First-principles data

tetragonal Y2Au2Al in P4/mbm by r2SCAN => density of states at the Fermi energy 0.65 per eV per atom